DFT results

| Formula | Case | Method | Remark | Result |
|---|---|---|---|---|
| a-In–Ga–Zn–O with cation ratio In:Ga:Zn = 2:1:1 | In atom (neighbours O at 2.08, 2.10, 2.12 and 2.38 Å; nearest metal Ga at 3.13 Å; 1.92 Å from the defect) with the most spin in its sphere at an O vacancy with one H 2.3 Å away (charge 0; as H on metal; the missing O was bonded to 4 In; the metals nearest to the vacant site are In at 1.9 Å, In at 2.3 Å, In at 2.6 Å, In at 2.8 Å and In at 3.5 Å) | r²SCAN | a learned potential made the glass; this form is never the stable one in HSE06 | s-channel spin population in the atom's projector augmented-wave sphere 0.107 electrons; p-electron spin moment of the atom within its PAW sphere 0.085 electrons; d-projected spin population within the atomic PAW sphere 0.004 electrons |
| amorphous In-Ga oxide (In:Ga = 1:5) | Ga atom (neighbours O at 1.95, 1.96, 1.99 and 2.02 Å; nearest metal Ga at 2.99 Å; 1.83 Å from the defect) with the most spin in its sphere at an O vacancy holding one H (charge 0; as H on metal; the missing O was bonded to 3 Ga; nearest metals Ga at 1.8 Å, Ga at 2.1 Å, Ga at 2.1 Å, In at 3.2 Å and Ga at 3.4 Å) | LAK on r2SCAN geometries | a learned potential made the glass; it may ionize in a larger cell; this form is never the stable one in HSE06 | s-channel spin population in the atom's projector augmented-wave sphere 0.095 electrons; p-electron spin moment of the atom within its PAW sphere 0.068 electrons; d-projected spin population within the atomic PAW sphere 0.013 electrons |
| amorphous In-Ga-Zn oxide (In:Ga:Zn = 2:3:1) | In atom (neighbours O at 2.06, 2.17, 2.25 and 2.25 Å; nearest metal Zn at 2.94 Å; 3.85 Å from the defect) with the most spin in its sphere at an O vacancy with one H 6.0 Å away (charge 0; as H on metal; the missing O was bonded to 1 In and 2 Ga; the metals nearest to the vacant site are In at 2.0 Å, Zn at 2.2 Å, Ga at 2.5 Å, Ga at 3.0 Å and In at 3.1 Å) | HSE06 on r2SCAN geometries | a learned potential made the glass; this form is never the stable one in HSE06 | s-channel spin population in the atom's projector augmented-wave sphere 0.161 electrons; p-electron spin moment of the atom within its PAW sphere 0.083 electrons; d-projected spin population within the atomic PAW sphere 0.011 electrons |
| amorphous In-Ga oxide (In:Ga = 1:2) | In atom (neighbours O at 2.08, 2.12, 2.19, 2.21, 2.21 and 2.45 Å; nearest metal Ga at 3.28 Å; 5.79 Å from the defect) at an O vacancy holding one H (charge 0; as H on metal; the missing O was bonded to 1 In and 2 Ga; nearest metals Ga at 1.7 Å, Ga at 1.9 Å, Ga at 3.0 Å, Ga at 3.2 Å and In at 3.3 Å) | LAK on r2SCAN geometries | a learned potential made the glass; it may ionize in a larger cell; this form is never the stable one in HSE06 | s-channel spin population in the atom's projector augmented-wave sphere 0.004 electrons; p-electron spin moment of the atom within its PAW sphere 0.001 electrons; d-projected spin population within the atomic PAW sphere 0.001 electrons |
| amorphous Ga-Zn-O with Ga:Zn = 5:1 | Ga atom (neighbours O at 1.85, 1.86 and 1.89 Å; H at 2.10 Å; nearest metal Ga at 2.70 Å; 1.72 Å from the defect) with the most spin in its sphere at an O vacancy holding one H (charge 0; as H on metal; the missing O was bonded to 3 Ga; nearest metals Ga at 1.6 Å, Ga at 1.7 Å, Ga at 2.3 Å, Ga at 3.3 Å and Ga at 3.4 Å) | r²SCAN | a learned potential made the glass; this form is never the stable one in HSE06 | s-channel spin population in the atom's projector augmented-wave sphere 0.128 electrons; p-electron spin moment of the atom within its PAW sphere 0.100 electrons; d-projected spin population within the atomic PAW sphere 0.003 electrons |
| amorphous phase of InGaZnO4 (270 K/ps quench) | Ga atom (neighbours O at 1.86, 1.87, 1.88 and 1.89 Å; nearest metal Ga at 3.10 Å; 4.35 Å from the defect) at an O vacancy with one H 3.7 Å away (charge 0; as H on metal; the missing O was bonded to 2 In and 1 Ga; the metals nearest to the vacant site are In at 2.0 Å, Zn at 2.2 Å, Zn at 2.6 Å, Zn at 2.7 Å and Ga at 2.9 Å) | LAK on r2SCAN geometries | a learned potential made the glass; it may ionize in a larger cell | s-channel spin population in the atom's projector augmented-wave sphere 0.002 electrons; p-electron spin moment of the atom within its PAW sphere 0.001 electrons; d-projected spin population within the atomic PAW sphere 0.000 electrons |
| amorphous Ga-Zn-O with Ga:Zn = 2:1 | O atom (neighbours Ga at 1.83 Å (which has 3 O), Zn at 1.90 Å (3 O), Zn at 1.92 Å (4 O); 2.26 Å from the defect) at an O vacancy holding one H (charge 0; as H on metal; the missing O was bonded to 2 Ga and 1 Zn; nearest metals Ga at 1.7 Å, Ga at 1.9 Å, Zn at 2.0 Å, Zn at 3.1 Å and Ga at 3.3 Å) | r²SCAN | a learned potential made the glass; it may ionize in a larger cell; this form is never the stable one in HSE06 | s-channel spin population in the atom's projector augmented-wave sphere 0.003 electrons; p-electron spin moment of the atom within its PAW sphere 0.040 electrons |
| a-In–Ga–Zn–O with cation ratio In:Ga:Zn = 3:2:1 | Ga atom (neighbours O at 1.84, 1.85 and 1.87 Å; nearest metal In at 2.89 Å; 1.88 Å from the defect) with the most spin in its sphere at an O vacancy with one H 3.4 Å away (charge 0; as H on metal; the missing O was bonded to 2 In and 2 Ga; the metals nearest to the vacant site are Ga at 1.9 Å, In at 2.0 Å, Zn at 2.2 Å, Ga at 2.9 Å and Zn at 3.7 Å) | HSE06 on r2SCAN geometries | a learned potential made the glass; this form is never the stable one in HSE06 | s-channel spin population in the atom's projector augmented-wave sphere 0.072 electrons; p-electron spin moment of the atom within its PAW sphere 0.078 electrons; d-projected spin population within the atomic PAW sphere 0.015 electrons |
| a-In–Ga–Zn–O with cation ratio In:Ga:Zn = 4:2:3 | Ga atom (neighbours O at 1.82 and 1.97 Å; H at 1.68 Å; nearest metal Zn at 2.76 Å; 1.68 Å from the defect) with the most spin in its sphere at an O vacancy holding one H (charge 0; as H on metal; the missing O was bonded to 1 In, 1 Ga and 1 Zn; nearest metals Ga at 2.1 Å, Zn at 2.2 Å, In at 2.5 Å, Zn at 3.0 Å and Zn at 3.5 Å) | HSE06 on r2SCAN geometries | a learned potential made the glass; it may ionize in a larger cell; this form is never the stable one in HSE06 | s-channel spin population in the atom's projector augmented-wave sphere 0.147 electrons; p-electron spin moment of the atom within its PAW sphere 0.124 electrons; d-projected spin population within the atomic PAW sphere 0.002 electrons |
| amorphous In-Zn oxide (In:Zn = 1:1) | O atom (neighbours Zn at 1.86 Å (which has 3 O), In at 2.06 Å (5 O), In at 2.22 Å (6 O); 3.01 Å from the defect) at an O vacancy with one H 2.7 Å away (charge 0; as H on metal; the missing O was bonded to 2 In and 1 Zn; the metals nearest to the vacant site are In at 1.7 Å, Zn at 2.1 Å, In at 2.2 Å, In at 3.1 Å and Zn at 3.7 Å) | LAK on r2SCAN geometries | a learned potential made the glass; this form is never the stable one in HSE06 | s-channel spin population in the atom's projector augmented-wave sphere 0.002 electrons; p-electron spin moment of the atom within its PAW sphere 0.032 electrons |
| amorphous In-Ga-Zn oxide (In:Ga:Zn = 2:1:2) | In atom (neighbours O at 2.07, 2.10, 2.12 and 2.20 Å; nearest metal In at 3.13 Å; 2.05 Å from the defect) with the most spin in its sphere at an O vacancy with one H 3.6 Å away (charge 0; as H on metal; the missing O was bonded to 1 In, 1 Ga and 1 Zn; the metals nearest to the vacant site are In at 1.9 Å, In at 2.0 Å, In at 2.1 Å, In at 3.3 Å and In at 3.8 Å) | HSE06 on r2SCAN geometries | a learned potential made the glass; this form is never the stable one in HSE06 | s-channel spin population in the atom's projector augmented-wave sphere 0.072 electrons; p-electron spin moment of the atom within its PAW sphere 0.040 electrons; d-projected spin population within the atomic PAW sphere 0.010 electrons |
| a-In–Ga–Zn–O with cation ratio In:Ga:Zn = 1:3:6 | Zn atom (neighbours O at 1.90, 1.96 and 1.98 Å; nearest metal Zn at 2.69 Å; 1.9 Å from the defect) at an O vacancy holding one H (charge 0; as H on metal; the missing O was bonded to 1 Ga and 3 Zn; nearest metals Zn at 1.5 Å, Zn at 1.9 Å, Zn at 2.3 Å, Ga at 2.5 Å and In at 3.6 Å) | LAK on r2SCAN geometries | a learned potential made the glass; it may ionize in a larger cell; this form is never the stable one in HSE06 | s-channel spin population in the atom's projector augmented-wave sphere 0.054 electrons; p-electron spin moment of the atom within its PAW sphere 0.060 electrons; d-projected spin population within the atomic PAW sphere 0.011 electrons |
| amorphous Ga-Zn-O with Ga:Zn = 1:1 | O atom (neighbours Ga at 1.90 Å (which has 4 O), Zn at 1.99 Å (4 O), Zn at 2.00 Å (4 O), Zn at 2.04 Å (3 O); 3.24 Å from the defect) at an O vacancy with one H 2.5 Å away (charge 0; as H on metal; the missing O was bonded to 1 Ga and 2 Zn; the metals nearest to the vacant site are Ga at 1.6 Å, Zn at 1.7 Å, Zn at 2.3 Å, Ga at 3.2 Å and Ga at 3.4 Å) | r²SCAN | a learned potential made the glass; this form is never the stable one in HSE06 | s-channel spin population in the atom's projector augmented-wave sphere 0.003 electrons; p-electron spin moment of the atom within its PAW sphere 0.041 electrons |
| amorphous Ga-Zn-O with Ga:Zn = 1:2 | O atom (neighbours Ga at 1.81 Å (which has 4 O), Zn at 1.91 Å (3 O), Zn at 1.93 Å (4 O); 3.91 Å from the defect) at an O vacancy holding one H (charge 0; as H on metal; the missing O was bonded to 1 Ga and 3 Zn; nearest metals Ga at 2.0 Å, Zn at 2.0 Å, Zn at 2.3 Å, Zn at 2.4 Å and Ga at 3.6 Å) | HSE06 on r2SCAN geometries | a learned potential made the glass; this form is never the stable one in HSE06 | s-channel spin population in the atom's projector augmented-wave sphere 0.004 electrons; p-electron spin moment of the atom within its PAW sphere 0.033 electrons |
| amorphous In-Ga-O with In:Ga = 3:1 | In atom (neighbours O at 2.09, 2.14, 2.14, 2.18, 2.19 and 2.47 Å; nearest metal In at 3.24 Å; 4.74 Å from the defect) at an O vacancy with one H 3.4 Å away (charge 0; as H on metal; the missing O was bonded to 2 In and 1 Ga; the metals nearest to the vacant site are In at 2.0 Å, In at 2.1 Å, In at 3.4 Å, In at 3.5 Å and In at 3.7 Å) | HSE06 on r2SCAN geometries | a learned potential made the glass; this form is never the stable one in HSE06 | s-channel spin population in the atom's projector augmented-wave sphere 0.002 electrons; p-electron spin moment of the atom within its PAW sphere 0.001 electrons; d-projected spin population within the atomic PAW sphere 0.001 electrons |
| amorphous In-Ga-Zn oxide (In:Ga:Zn = 1:1:2) | Ga atom (neighbours O at 1.81, 1.82 and 1.86 Å; nearest metal Ga at 2.85 Å; 1.98 Å from the defect) with the most spin in its sphere at an O vacancy with one H 3.4 Å away (charge 0; as H on metal; the missing O was bonded to 2 Ga and 1 Zn; the metals nearest to the vacant site are Ga at 1.3 Å, Ga at 2.0 Å, Zn at 2.6 Å, Zn at 3.1 Å and Zn at 3.4 Å) | LAK on r2SCAN geometries | a learned potential made the glass; this form is never the stable one in HSE06 | s-channel spin population in the atom's projector augmented-wave sphere 0.058 electrons; p-electron spin moment of the atom within its PAW sphere 0.093 electrons; d-projected spin population within the atomic PAW sphere 0.012 electrons |
| a-In–Ga–Zn–O with cation ratio In:Ga:Zn = 1:4:1 | In atom (neighbours O at 2.05, 2.06, 2.06, 2.27 and 2.57 Å; H at 2.20 Å; nearest metal Ga at 3.18 Å; 2.2 Å from the defect) at an O vacancy holding one H (charge 0; as H on metal; the missing O was bonded to 1 In and 2 Ga; nearest metals Ga at 1.7 Å, Ga at 1.9 Å, In at 2.4 Å, Ga at 3.4 Å and Zn at 3.5 Å) | LAK on r2SCAN geometries | a learned potential made the glass; it may ionize in a larger cell; this form is never the stable one in HSE06 | s-channel spin population in the atom's projector augmented-wave sphere 0.008 electrons; p-electron spin moment of the atom within its PAW sphere 0.009 electrons; d-projected spin population within the atomic PAW sphere 0.003 electrons |
| a-In–Ga–Zn–O with cation ratio In:Ga:Zn = 4:1:1 | O atom (neighbours Ga at 1.91 Å (which has 5 O), Ga at 2.05 Å (4 O), In at 2.10 Å (5 O), In at 2.24 Å (6 O); 2.73 Å from the defect) at an O vacancy with one H 2.0 Å away (charge 0; as H on metal; the missing O was bonded to 3 In and 1 Zn; the metals nearest to the vacant site are In at 1.9 Å, Ga at 1.9 Å, In at 2.5 Å, In at 3.0 Å and Zn at 3.0 Å) | r²SCAN | a learned potential made the glass; the structure isn't a minimum in HSE06; it may ionize in a larger cell; this form is never the stable one in HSE06 | s-channel spin population in the atom's projector augmented-wave sphere 0.003 electrons; p-electron spin moment of the atom within its PAW sphere 0.035 electrons |
| a-In–Ga–Zn–O with cation ratio In:Ga:Zn = 2:1:3 | Zn atom (neighbours O at 1.94, 1.95, 1.97 and 2.06 Å; nearest metal In at 3.06 Å; 2.56 Å from the defect) at an O vacancy with one H 2.1 Å away (charge 0; as H on metal; the missing O was bonded to 2 In, 1 Ga and 1 Zn; the metals nearest to the vacant site are In at 1.7 Å, In at 1.8 Å, Ga at 2.5 Å, Zn at 2.6 Å and Zn at 3.2 Å) | HSE06 on r2SCAN geometries | a learned potential made the glass; this form is never the stable one in HSE06 | s-channel spin population in the atom's projector augmented-wave sphere -0.002 electrons; p-electron spin moment of the atom within its PAW sphere -0.002 electrons; d-projected spin population within the atomic PAW sphere 0.003 electrons |
| a-In–Ga–Zn–O with cation ratio In:Ga:Zn = 1:2:1 | H atom (neighbours Ga at 1.63 Å (which has 3 O), In at 2.29 Å (4 O), In at 2.31 Å (5 O); nearest O at 2.56 and 2.62 Å) at an O vacancy holding one H (charge 0; as H on metal; the missing O was bonded to 2 In and 1 Ga; nearest metals Ga at 2.0 Å, In at 2.1 Å, In at 2.2 Å, In at 3.2 Å and Zn at 3.3 Å) | LAK on r2SCAN geometries | a learned potential made the glass; it may ionize in a larger cell; this form is never the stable one in HSE06 | s-channel spin population in the atom's projector augmented-wave sphere 0.009 electrons |
| amorphous Ga-Zn-O with Ga:Zn = 1:5 | Ga atom (neighbours O at 1.80, 1.83 and 1.89 Å; H at 1.58 Å; nearest metal Zn at 2.82 Å; 1.58 Å from the defect) at an O vacancy holding one H (charge 0; as H on metal; the missing O was bonded to 2 Ga and 1 Zn; nearest metals Ga at 1.8 Å, Ga at 1.8 Å, Zn at 1.9 Å, Zn at 3.3 Å and Zn at 3.4 Å) | r²SCAN | a learned potential made the glass; it may ionize in a larger cell; this form is never the stable one in HSE06 | s-channel spin population in the atom's projector augmented-wave sphere 0.001 electrons; p-electron spin moment of the atom within its PAW sphere 0.006 electrons; d-projected spin population within the atomic PAW sphere 0.009 electrons |
| amorphous In-Zn-O with In:Zn = 2:1 | In atom (neighbours O at 2.08, 2.08, 2.16 and 2.29 Å; H at 1.81 Å; nearest metal In at 2.99 Å; 1.81 Å from the defect) at an O vacancy with one H 2.7 Å away (charge 0; as H on metal; the missing O was bonded to 3 In; the metals nearest to the vacant site are In at 1.7 Å, Zn at 2.4 Å, In at 2.5 Å, Zn at 2.5 Å and Zn at 3.2 Å) | r²SCAN | a learned potential made the glass; the structure isn't a minimum in HSE06; it may ionize in a larger cell; this form is never the stable one in HSE06 | s-channel spin population in the atom's projector augmented-wave sphere -0.005 electrons; p-electron spin moment of the atom within its PAW sphere 0.002 electrons; d-projected spin population within the atomic PAW sphere 0.011 electrons |
| amorphous In-Zn-O with In:Zn = 1:5 | H atom (neighbours Zn at 1.71 Å (which has 3 O), Zn at 1.73 Å (4 O); nearest O at 2.61 and 2.62 Å) at an O vacancy with one H 2.1 Å away (charge 0; as H on metal; the missing O was bonded to 4 Zn; the metals nearest to the vacant site are Zn at 1.9 Å, Zn at 2.0 Å, Zn at 2.1 Å, Zn at 2.4 Å and Zn at 2.7 Å) | r²SCAN | a learned potential made the glass; it may ionize in a larger cell; this form is never the stable one in HSE06 | s-channel spin population in the atom's projector augmented-wave sphere 0.013 electrons |
| a-In–Ga–Zn–O with cation ratio In:Ga:Zn = 3:1:1 | O atom (neighbours Ga at 1.82 Å (which has 4 O), Ga at 2.04 Å (6 O), In at 2.17 Å (4 O); 4.14 Å from the defect) at an O vacancy holding one H (charge 0; as H on metal; the missing O was bonded to 2 In and 2 Zn; nearest metals Zn at 1.9 Å, In at 2.3 Å, In at 2.3 Å, Zn at 2.5 Å and Zn at 3.1 Å) | HSE06 on r2SCAN geometries | a learned potential made the glass; it may ionize in a larger cell; this form is never the stable one in HSE06 | s-channel spin population in the atom's projector augmented-wave sphere 0.010 electrons; p-electron spin moment of the atom within its PAW sphere 0.056 electrons |